Calculated properties

| Crystal | Case | Functional | Remark | Net Cu growth per cycle (100 °C) [atoms/nm²] |
|---|---|---|---|---|
| thermal ALD of Cu on Cu(111) from Cu(hfac)(cod), then SiH4 | doses: 10 Pa for 2 s then 100 Pa for 10 s, with 5 s purges, cod: 1,5-cyclooctadiene, hfac: hexafluoroacetylacetonate | a mean-field microkinetic model on r²SCAN+rVV10//rev-vdW-DF2 (worse than guessing on published processes) | this model missed its lab check; the precursor already loosens a ligand as it lands; the model has no sink for the precursor's carbon, so any that stays limits growth; unlimited, CVD-like growth from an endless supply of gas, with solid C favoured; not yet steady | 0.52 |